Computed values

* Ti6C5S (C2/m): SevenNet-0 (machine-learned potential) volume 10.9 A^3/atom